Relaxed structures from a DFT study of Na at the coincidence interface of Cu(111) with N-terminated TiN(111)

They can include metastable forms and reference structures, such as a clean host or a free molecule. Learned potentials proposed many of the starting structures, and made any amorphous part.

A slab (Cu83N36NaTi27), relaxed in r2SCAN with the first 30 atoms held:
147
Lattice="7.5849 4.3791 0 -7.5849 4.3791 0 0 0 34.14" pbc="T T F"
Ti -0.851 1.46 12.562
Ti -3.37 2.925 12.562
Ti 1.687 2.925 12.562
Ti -5.908 4.39 12.562
Ti -0.851 4.39 12.562
Ti 4.206 4.39 12.562
Ti -3.38 5.839 12.562
Ti 1.677 5.839 12.562
Ti -0.842 7.304 12.562
N -5.062 2.925 13.506
N -0.005 2.925 13.506
N 5.052 2.925 13.506
N -0.005 0.006 13.638
N -2.534 1.465 13.649
N 2.523 1.465 13.649
N -2.534 4.385 13.638
N 2.523 4.385 13.638
N -0.005 5.844 13.649
Cu -1.256 0.756 15.253
Cu -2.558 2.927 15.253
Cu 2.499 2.927 15.253
Cu -6.316 5.093 15.253
Cu -3.784 5.134 15.253
Cu -1.259 5.093 15.253
Cu 1.273 5.135 15.253
Cu 3.798 5.093 15.253
Cu -0.029 7.306 15.253
Cu -5.062 2.925 15.401
Cu -0.005 2.925 15.401
Cu 5.052 2.925 15.401
Na 1.68 2.925 4.731
N 0 0.016 6.5
N -2.535 1.467 6.488
N 2.511 1.487 6.484
N -5.06 2.925 6.489
N 0.019 2.925 6.484
N 5.04 2.925 6.5
N -2.535 4.384 6.488
N 2.511 4.364 6.484
N 0 5.835 6.5
Ti -1.691 2.925 7.315
Ti -4.219 4.384 7.315
Ti 5.894 4.385 7.324
Ti -1.691 5.845 7.324
Ti 3.366 5.845 7.315
Ti 0.838 7.304 7.324
Ti 0.831 1.455 7.37
Ti 3.378 2.925 7.37
Ti 0.831 4.395 7.37
N -0.848 1.467 8.825
N -3.375 2.925 8.814
N 1.681 2.925 8.843
N -5.904 4.387 8.826
N -0.848 4.384 8.825
N 4.206 4.386 8.825
N -3.379 5.843 8.825
N 1.681 5.842 8.826
N -0.847 7.305 8.827
Ti -2.533 1.465 9.997
Ti 2.524 1.463 10.009
Ti -5.062 2.924 9.998
Ti -0.006 2.924 10.01
Ti 5.055 2.924 10.005
Ti -2.533 4.384 9.996
Ti 2.524 4.385 10.009
Ti 7.578 4.381 10.004
Ti -0.007 5.847 10.004
N 0.837 1.464 11.239
N -1.692 2.924 11.235
N 3.368 2.924 11.238
N -4.218 4.382 11.235
N 0.837 4.385 11.238
N 5.894 4.385 11.235
N -1.691 5.844 11.236
N 3.367 5.846 11.235
N 0.839 7.304 11.235
Cu -0.004 0.01 17.307
Cu -2.532 4.389 17.307
Cu 2.524 4.389 17.308
Cu -3.791 2.189 17.353
Cu -1.281 2.2 17.353
Cu 1.266 2.189 17.354
Cu 3.776 2.201 17.354
Cu -5.053 4.401 17.353
Cu 0.004 4.4 17.353
Cu 5.06 4.4 17.354
Cu -1.262 6.568 17.353
Cu 1.247 6.58 17.353
Cu -2.533 1.475 19.422
Cu -0.005 1.47 19.408
Cu 2.526 1.476 19.425
Cu -6.327 3.669 19.406
Cu -3.789 3.668 19.407
Cu -1.269 3.667 19.407
Cu 1.267 3.666 19.41
Cu 3.786 3.667 19.41
Cu 6.322 3.665 19.407
Cu -2.532 5.849 19.409
Cu 2.524 5.85 19.409
Cu -0.001 5.854 19.422
Cu -1.266 0.748 21.476
Cu 1.262 0.752 21.481
Cu -5.056 2.944 21.466
Cu -2.527 2.941 21.476
Cu 0.002 2.938 21.472
Cu 2.529 2.941 21.486
Cu 5.056 2.939 21.472
Cu -3.79 5.131 21.481
Cu -1.262 5.128 21.476
Cu 1.268 5.129 21.482
Cu 3.79 5.129 21.481
Cu 0.001 7.321 21.476
Cu -0.001 0.026 23.538
Cu -3.793 2.218 23.537
Cu -1.261 2.211 23.537
Cu -5.054 4.412 23.541
Cu -2.522 4.405 23.539
Cu 0.01 4.399 23.541
Cu 5.053 4.4 23.542
Cu -1.261 6.59 23.537
Cu 1.271 6.596 23.537
Cu 1.269 2.216 23.552
Cu 3.794 2.216 23.552
Cu 2.531 4.402 23.554
Cu -2.524 1.485 25.587
Cu 0.013 1.493 25.598
Cu 2.533 1.511 25.637
Cu -6.314 3.679 25.588
Cu -3.791 3.679 25.588
Cu -1.256 3.677 25.588
Cu 1.29 3.665 25.639
Cu 3.777 3.665 25.637
Cu 6.322 3.678 25.588
Cu -2.532 5.871 25.599
Cu 0.005 5.863 25.587
Cu 2.533 5.857 25.599
Cu 1.255 0.737 27.608
Cu -1.263 0.756 27.634
Cu -2.524 2.947 27.642
Cu -0.02 2.946 27.609
Cu 5.084 2.946 27.608
Cu -5.053 2.951 27.637
Cu -3.776 5.117 27.61
Cu -1.258 5.135 27.637
Cu 1.257 5.159 27.61
Cu 3.806 5.159 27.608
Cu 0.003 7.326 27.642

A slab (Cu84N36NaTi27), relaxed in r2SCAN with the first 30 atoms held:
148
Lattice="7.5849 4.3791 0 -7.5849 4.3791 0 0 0 34.14" pbc="T T F"
Ti -0.851 1.46 12.562
Ti -3.37 2.925 12.562
Ti 1.687 2.925 12.562
Ti -5.908 4.39 12.562
Ti -0.851 4.39 12.562
Ti 4.206 4.39 12.562
Ti -3.38 5.839 12.562
Ti 1.677 5.839 12.562
Ti -0.842 7.304 12.562
N -5.062 2.925 13.506
N -0.005 2.925 13.506
N 5.052 2.925 13.506
N -0.005 0.006 13.638
N -2.534 1.465 13.649
N 2.523 1.465 13.649
N -2.534 4.385 13.638
N 2.523 4.385 13.638
N -0.005 5.844 13.649
Cu -1.256 0.756 15.253
Cu -2.558 2.927 15.253
Cu 2.499 2.927 15.253
Cu -6.316 5.093 15.253
Cu -3.784 5.134 15.253
Cu -1.259 5.093 15.253
Cu 1.273 5.135 15.253
Cu 3.798 5.093 15.253
Cu -0.029 7.306 15.253
Cu -5.062 2.925 15.401
Cu -0.005 2.925 15.401
Cu 5.052 2.925 15.401
N -0.005 0.006 6.501
N -2.534 1.466 6.501
N 2.523 1.466 6.501
N -5.062 2.925 6.501
N -0.005 2.925 6.501
N 5.051 2.925 6.501
N -2.534 4.385 6.501
N 2.523 4.385 6.501
N -0.005 5.845 6.501
Ti 0.837 1.466 7.309
Ti -1.691 2.925 7.309
Ti 3.366 2.925 7.309
Ti -4.219 4.385 7.309
Ti 0.837 4.385 7.309
Ti 5.894 4.385 7.309
Ti -1.691 5.845 7.309
Ti 3.366 5.845 7.309
Ti 0.837 7.305 7.309
N -0.848 1.465 8.846
N -3.375 2.925 8.846
N 1.681 2.925 8.846
N -5.905 4.385 8.846
N -0.848 4.385 8.846
N 4.208 4.385 8.846
N -3.377 5.844 8.846
N 1.68 5.844 8.846
N -0.847 7.304 8.846
Ti -0.005 0.004 9.992
Ti -2.533 1.464 9.992
Ti 2.524 1.464 9.992
Ti -5.061 2.924 9.993
Ti -0.004 2.924 9.993
Ti 5.052 2.924 9.993
Ti -2.533 4.384 9.992
Ti 2.524 4.384 9.992
Ti -0.005 5.843 9.992
N 0.838 1.465 11.237
N -1.69 2.924 11.236
N 3.366 2.924 11.236
N -4.219 4.384 11.236
N 0.838 4.384 11.236
N 5.894 4.384 11.236
N -1.69 5.844 11.237
N 3.366 5.844 11.237
N 0.838 7.303 11.236
Cu -0.005 0.002 17.308
Cu -2.533 4.381 17.308
Cu 2.524 4.382 17.308
Cu -1.281 2.193 17.354
Cu 1.265 2.181 17.354
Cu 3.775 2.193 17.353
Cu -5.054 4.392 17.354
Cu 0.002 4.393 17.354
Cu 5.059 4.393 17.354
Cu -1.263 6.56 17.353
Cu 1.247 6.571 17.353
Cu 3.794 6.56 17.354
Cu -0.007 1.452 19.408
Cu 2.523 1.457 19.422
Cu -3.793 3.649 19.409
Cu 1.264 3.65 19.407
Cu 6.32 3.649 19.409
Cu -1.274 3.652 19.408
Cu 3.785 3.651 19.408
Cu -2.537 5.834 19.408
Cu -0.007 5.838 19.422
Cu 2.523 5.833 19.408
Cu 5.052 5.839 19.423
Cu 1.255 8.028 19.408
Cu -2.532 2.918 21.482
Cu -0.005 2.915 21.467
Cu 2.525 2.916 21.476
Cu 5.052 2.918 21.474
Cu -6.326 5.1 21.479
Cu -3.797 5.105 21.482
Cu -1.274 5.107 21.479
Cu 1.261 5.106 21.476
Cu 3.791 5.107 21.479
Cu 6.319 5.105 21.482
Cu -0.005 7.295 21.482
Cu 2.526 7.294 21.474
Cu -1.268 2.184 23.545
Cu 1.259 2.178 23.53
Cu -5.062 4.367 23.549
Cu -0.009 4.375 23.53
Cu 2.528 4.375 23.532
Cu 5.055 4.375 23.55
Cu -3.797 6.563 23.545
Cu -1.274 6.564 23.549
Cu 1.26 6.562 23.544
Cu 3.792 6.564 23.549
Cu -2.537 4.375 23.55
Cu -0.005 8.746 23.55
Cu 0.001 1.448 25.598
Cu -3.794 3.643 25.619
Cu -1.268 3.647 25.598
Cu 1.262 3.642 25.564
Cu 3.793 3.647 25.6
Cu -5.061 5.828 25.599
Cu -2.533 5.833 25.62
Cu -0.007 5.832 25.598
Cu 2.532 5.832 25.599
Cu 5.057 5.834 25.62
Cu -1.266 8.021 25.619
Cu 1.263 8.019 25.62
Cu -0.006 2.909 27.617
Cu 2.525 2.91 27.62
Cu 1.26 5.102 27.617
Cu 1.26 0.731 27.671
Cu -2.529 2.912 27.664
Cu -3.799 5.102 27.663
Cu -1.259 5.094 27.671
Cu 3.779 5.094 27.671
Cu 6.319 5.102 27.663
Cu -2.536 7.29 27.664
Cu -0.003 7.286 27.664
Cu 2.524 7.286 27.663
Na 1.243 3.649 30.064
